Computed values

CoThGe [P6_3/mmc] was studied in r²SCAN, where its average volume per atom equals 19.9 Å^3/atom.
LiAg2Mg4In2AlS10 [C2] was studied in HSE, where its computed direct gap Eg^dir equals 2.88 eV and its computed Eg^SOC equals 2.87 eV.
Within r²SCAN+rVV10, Bi3Zr2Lu3 [P6_3/mcm] is found to have a G of 41 GPa and a Young's modulus of 105 GPa.
In the lab, Cr3Te4 (C2/m) shows a saturation moment per atom of 0.986 μB (monoclinic). Cr3Te4 [C2/m] was studied in r²SCAN, where its magnetization M equals 1.43 Bohr magnetons per atom.
ZnRu3 [Pbcm] was studied in r²SCAN, where its average volume per atom equals 13.6 Å^3/atom.
Within r²SCAN+rVV10, the Mo2N3 (0001) surface [P6_3/mcm] is found to have a WF of 4.39 eV.
WMo2C3 [P63/mmc] was studied in r²SCAN, where its magnetization M equals 0.00 Bohr magnetons per atom.
Within r²SCAN, BiAgNb6 [Cmcm] is found to have a formation energy of 0.05 eV per atom.
Within r²SCAN+rVV10, the Bi3In5O (100) surface [I4/mcm] is found to have a WF of 4.23 eV.
Within r²SCAN+rVV10, VCd28Li3Se32 [R3m] is found to have an average volume per atom of 27.9 Å^3/atom.
Within r²SCAN, La9Si6O26 [P3] (remark: the magnetic order is undecided) is found to have a magnetization M of 0.02 Bohr magnetons per atom.
Measurements on Rb2O (Fm-3m) find a formation enthalpy of -337 kJ/mol (cubic, 298 K). antifluorite rubidium oxide was studied in HSE06+D3, where its formation energy equals -1.07 eV per atom.
WNH3O3 [Pc] was studied in HSE, where its computed VBM–CBM gap equals 3.42 eV.
Within r²SCAN, the (1110) surface of TiNi6Pt4ZnAl8 [P4/mmm] is found to have a non-dissociative CH4 adsorption energy with the r2SCAN functional of -0.29 eV.
Within r²SCAN+rVV10, Sc10Cu4Tl5Se4S16 [P2/m] is found to have an average volume per atom of 21.6 Å^3/atom.
Within r²SCAN, Re3GaN6 [P6_322] is found to have a D_calc of 10.94 g/cc and a cohesion energy of 5.58 eV per atom.
NiPd2Te3Se3 [P31m] was studied in r²SCAN+rVV10, where its formation energy equals -0.32 eV per atom.
Within HSEsol, Ga2CdSiN4 [Pmn2_1] is found to have a magnetization M of 0.00 Bohr magnetons per atom.
Within r²SCAN, the (041) surface of CuGaAlO2(PO4) [Cc] is found to have a γ_surf of 0.72 J m-2.
Within HSEsol, MoSc22LuSe24S24 [P1] is found to have a computed VBM–CBM gap of 1.75 eV.
Within HSE, PbZn7Al16O32 [P-43m] is found to have a computed Eg^SOC of 3.62 eV.
Within r²SCAN, the neutral point defect V_O in TiGe2O6 [Pmn2_1] (remark: unsure) is found to have a change in net magnetic moment per vacancy of 0.00 μ_B.
Within r²SCAN, Co5Si [P6_3/mmc] is found to have a magnetization M of 1.25 Bohr magnetons per atom.
Hg2Ir4PrB2 [P6/mmm] was studied in r²SCAN, where its formation energy equals -0.43 eV per atom.